{"compound": "Pt(111)/Pca2_1-ZrO2(111)/Pt(111) junction in short circuit", "system": "single-domain slab with 6 cation planes, fcc platinum strained to fit it, atomically abrupt interfaces, polarization measured from the cubic fluorite structure", "method": "PBEsol on r²SCAN+rVV10 geometries", "remark": "not checked against measurements", "E_⊥ in the film (normal to the film plane, negative if opposing P) [MV/cm]": -0.5}
{"compound": "bare Cu(111)", "system": "O atom (in C3H9GeO3; bonded to C and Ge, and to Cu of the surface; one of 2 alike) of reacted Ge(OMe)4 (split into C3H9GeO3 (on Cu) and CH3O (on Cu)), coverage 1.14 per nm²", "method": "RPBE ΔSCF on r²SCAN+rVV10 geometries", "remark": "not checked against measurements; other products may be lower", "core-level O 1s binding-energy shift (relative to O bonded to C and Ge in gaseous Ge(OMe)4, after adding the adsorbate-free surface's work function) [eV]": -1.74}
{"compound": "Mo(111) with adsorbed CH3C(CH3)N", "method": "RPBE//rev-vdW-DF2", "remark": "the same calculation in rev-vdW-DF2 missed its lab check", "E_form (ref. CH4(g), NH3(g), H2(g)) [eV]": 2.75}
{"compound": "amorphous 1:3:2 indium-gallium-zinc oxide", "system": "O atom (neighbours Ga at 1.96 Å (which has 5 O), Zn at 1.97 Å (4 O), Zn at 1.98 Å (5 O), Zn at 2.06 Å (4 O); 3.55 Å from the defect) at an O vacancy (charge 0; the missing O was bonded to 1 In, 1 Ga and 2 Zn; nearest metals Ga at 1.4 Å, Zn at 1.4 Å, In at 2.5 Å, Zn at 2.7 Å and Zn at 3.4 Å), smeared by 1 eV, energy axis anchored to the peak position measured for ZnO", "method": "r²SCAN with half a core hole", "remark": "such values missed their lab check; a learned potential made the glass", "O K-edge absorption onset at a cross section of 0.25 Mb [eV]": 532.06, "O K-edge XAS intensity-weighted average energy (IWAE, 528–548 eV) [eV]": 539.28, "O K-edge XAS peak position (1st of 2 peaks) [eV]": 535.3, "O K-edge photoabsorption peak location (no. 2 of 2) [eV]": 540.2}
{"compound": "hydrogenated amorphous SiCN with 39 atomic percent hydrogen (simulated as Si36N22C28H54)", "system": "one He atom", "method": "r²SCAN+rVV10", "remark": "not checked against measurements; the glass is a bond-switching model", "solution energy E_sol at the lowest-energy site (gas-phase reference, negative = bound, median over 5 simulation cells) [eV]": -0.03, "dissolution energy at the most favorable site including zero-point energy (referenced to the free gas, negative for binding, median across 5 cells) [eV]": -0.02}
{"compound": "zirconium mononitride (ZrN)", "space_group": "Fm-3m, cubic", "system": "W interstitial migration", "method": "RPBE on r²SCAN geometries", "remark": "not checked against measurements", "activation energy for migration in three dimensions [eV]": 1.52, "highest saddle-point energy along the W diffusion path relative to bulk W [eV]": 11.78}
{"compound": "clean α-Al2O3(0001) slab", "system": "surface Al atom (bonded to 3 O, and to Cl of the adsorbate; 0.2 Å above the adsorbate-free surface's top heavy atom) beside intact adsorbed SiCl4, adsorbate coverage of 0.73 per nm²", "method": "r²SCAN ΔSCF on r²SCAN+rVV10 geometries", "remark": "its lab check passed, but had no case like this; its calibration, in a metal, may not carry over; at best metastable, as a reacted form is lower", "BE(Al 2p3/2) relative to E_vac of the surface prior to adsorption (single-line experimental calibration) [eV]": 78.81}
{"compound": "Pd7Se2 (palladium selenide)", "space_group": "P2_1/c, monoclinic", "system": "r²SCAN geometry, b < a < c setting", "method": "LAK + Boltzmann transport with a constant mean free path", "remark": "the same calculation in r2SCAN missed its lab check; the mean Hall coefficient's sign depends on the scattering that is assumed", "ordinary R_H at 295 K (low-field limit, directional average, negative if electron-like) [×10⁻¹⁰ m³/C]": -0.118}
{"compound": "β-Si3N4(10-10) with 4.5 NH2 and 4.5 NH per nm²", "system": "Cl atom (no bond to the surface; accepting 3 H bonds from N) of reacted HCl (split into Cl (with no bond to the surface) and H (on N)), coverage 0.76 per nm²", "method": "PBEsol ΔSCF on r²SCAN+rVV10 geometries", "remark": "not checked against measurements; other products may be lower", "ΔBE(Cl 2p3/2) vs. Cl bonded to H in HCl(g) [eV]": -5.89}
{"compound": "thermal ALD cycle CoCl2 → purge → SiH3CH3 → purge for CoSi2 on the Si-terminated (111) surface of CoSi2", "system": "doses: 10 Pa for 2 s then 100 Pa for 10 s, with 5 s purges", "method": "a mean-field microkinetic model on optB88-vdW//rev-vdW-DF2 (worse than guessing on published processes)", "remark": "this model missed its lab check; growth from the precursor alone may be false; some by-products' volatility is assumed; saturation is unsure, as dense layers rebuild the surface; self-limited growth, with solid C favoured; the amount may depend on the film's assumed reach", "net Co gain per ALD cycle at a substrate temperature of 400 °C [atoms/nm²]": 26, "net Si gain per ALD cycle at a substrate temperature of 400 °C [atoms/nm²]": 52}
{"compound": "hydrogenated amorphous silicon, with 10% H (modelled as H12Si108)", "system": "one N2 molecule, at one cell's bottleneck, in a ring of 11 Si atoms, centred 1.28 Å from the nearest atom of the undisturbed glass, closest contact N to H 2.22 Å", "method": "r²SCAN+rVV10", "remark": "not checked against measurements; a learned potential made the glass; for the intact gas, which may also react with the glass; the gas is partly an ion, which semilocal DFT favours", "E_a for permeation (highest transition state on the easiest route through the glass vs. the free gas) [eV]": 2.55, "diffusion barrier (highest point on the lowest-barrier path through the glass, relative to the lowest-energy site) [eV]": 2.12, "zero-point contribution to the permeation barrier [eV]": 0.05}
{"compound": "insertion reaction SiH2Cl2 + SiH2 → SiH2ClSiH2Cl in the gas phase", "method": "r²SCAN-D4//ωB97X-D3(BJ)", "reaction enthalpy ΔH_r (298 K) [kJ/mol]": -239.3}
{"compound": "polar orthorhombic HfO2 containing Sn on 3.12% of cation sites and uncompensated V_O on 3.12% of O sites", "system": "0 GPa, Hf31SnO62 quasirandom supercell, single configuration", "method": "GGA-PBEsol", "remark": "not checked against measurements", "unit-cell parameter a [Å]": 5.234, "cell parameter b [Å]": 5.010, "cell parameter c [Å]": 5.049}
{"compound": "gaseous Rh(NH2)2⁻", "system": "triplet, anion of: diamidorhodium", "method": "ωB97X-D3(BJ)", "remark": "a ground state's spin is unsure", "Hirshfeld charge on Rh [e]": -0.10, "Hirshfeld fragment charge of each amide (NH2) ligand [e]": -0.45, "unpaired spin population on rhodium from Hirshfeld analysis": 1.74, "Hirshfeld spin population on each NH2 ligand": 0.13}
{"compound": "bare RuAl(110)", "system": "C atom (bonded to H and 2 C, and to Ru of the surface; one of 4 alike) of intact adsorbed aniline, coverage 1.00 per nm²", "method": "r²SCAN on r²SCAN+rVV10 geometries", "ground-state Bader charge of C [e]": -0.05, "Bader charge of C with the core hole (hole charge included) [e]": -1.18, "number of electrons gained by the adsorbate on core-hole formation from Bader analysis, which overestimates the charge transfer": 0.86, "CLS_max − CLS_min for C 1s over like atoms (initial state) [eV]": 0.31}
{"compound": "rearranged form of bare monoclinic HfO2(001), after adsorbing 11.4 HF per nm²", "system": "reaction HF(g) → HF(surface, split or whole), 1.05 nm² cell", "method": "r²SCAN+rVV10", "remark": "not checked against measurements; a rebuilt layer, which a real surface needn't reach", "average reaction energy from zero to this coverage [eV]": -1.85, "avg. reaction energy, initial coverage 8.5 nm⁻², final coverage as stated [eV]": -1.34}
{"compound": "low-cristobalite SiO2 (101) facet terminated by single silanols at 4.9/nm²", "system": "Si atom (in C4H12NSi; bonded to 2 H and N, and to O of the surface) of the adsorbed product of the step O-H* + SiH2(NEt2)2 → O-SiH2(NEt2)* + HNEt2, adsorbate coverage of 0.61 per nm²", "method": "HSE06 ΔSCF on r²SCAN+rVV10 geometries", "remark": "its lab check passed, but had no case like this; the product may have lower forms", "BE(Si 2p3/2) relative to E_vac of the surface prior to adsorption (single-line experimental calibration) [eV]": 107.47, "XPS chemical shift of Si 2p3/2 from the substrate component [eV]": -1.22}
{"compound": "amorphous InGaZnO4 (cooled at 3 K/ps)", "system": "O atom (bonded to 1 Ga and 2 Zn; 3.02 Å from the defect) at an O vacancy holding one H (charge +1; as H on metal; the missing O was bonded to 3 Ga; nearest metals Ga at 1.6 Å, Ga at 2.1 Å, Ga at 2.7 Å, Ga at 2.8 Å and In at 3.3 Å)", "method": "r2SCAN meta-GGA", "remark": "such values missed their lab check; a learned potential made the glass; includes a lasting rearrangement of the glass", "¹⁷O C_Q [MHz]": 3.20, "η (EFG)": 0.23}
{"compound": "reaction Ir(C2H4)2(acac)* → Ir(CH3C(O)CC(CH3)O)(C2H4)2* + H* on Ir(211)", "system": "acac: acetylacetonate", "method": "RPBE//rev-vdW-DF2", "remark": "it probably has a faster way to split", "activation energy from the adsorbed reactant [eV]": 0.57, "energy of the activated complex relative to the reactant in the gas phase [eV]": 0.11}
{"compound": "3C-SiC:In (F-43m, 1.56% of C sites, [In] = 7.6×10²⁰ cm⁻³)", "system": "non-SOC calculation, ordered array of neutral impurities, host at its undoped r2SCAN lattice constants", "method": "TASK on r²SCAN geometries", "remark": "not checked against measurements", "calculated mean energy of the lowest majority-spin impurity band in the gap (above the valence band edge) [eV]": 1.26, "calculated bottom of the lowest majority-spin impurity band in the gap (above the valence band edge) [eV]": 1.09, "calculated top of the lowest majority-spin impurity band in the gap (above the valence band edge) [eV]": 1.77, "occupancy of the lowest majority-spin impurity band in the band gap [%]": 100, "share on In of the lowest majority-spin impurity band in the gap [%]": 32, "share on In's neighbors of the lowest majority-spin impurity band in the gap [%]": 26}
{"compound": "reaction Al(CH3)(Cp)* → Al(CH3)* + (Cp)* on Al-terminated Al3Ti(110)", "method": "optB88-vdW//rev-vdW-DF2", "remark": "the same calculation in rev-vdW-DF2 missed its lab check", "activation energy from the adsorbed reactant [eV]": 0.24}
{"compound": "MoSe2/WSe2/MoSe2 sandwich structure in the AbA/BcB/CbC configuration (bottom/middle/top)", "system": "atomic planes listed from the bottom, A/B/C for anions, layers strained to share one in-plane unit cell", "method": "HSE06 on r²SCAN+rVV10 geometries", "remark": "not checked against measurements", "calculated band-gap energy [eV]": 1.53}
{"compound": "unpassivated silicon (100) in the p(2×2) tilted-dimer structure", "system": "Cl atom (in Cl3Si; bonded to Si; one of 3 alike) of reacted SiCl4 (split into Cl3Si (on Si) and Cl (on Si)), adsorbate coverage of 0.85 per nm²", "method": "r²SCAN ΔSCF on r²SCAN+rVV10 geometries", "remark": "not checked against measurements; other products may be lower", "ΔBE(Cl 2p3/2) vs. Cl bonded to Si in SiCl4(g) [eV]": -1.88, "Cl 2p3/2 initial-state shift vs. Si-bound Cl in SiCl4(g) [eV]": -0.16, "Cl 2p3/2 core-level shift minus its initial-state part, relative to Cl bonded to Si in gas-phase SiCl4 [eV]": -1.72}
{"compound": "a 6-atom Au cluster on bare TiC(100)", "system": "unreacted with the surface", "method": "GGA-PBEsol", "remark": "the same calculation in r2SCAN+rVV10 missed its lab check", "energy of the heaped or upright form less the flat-lying form [eV]": -0.64}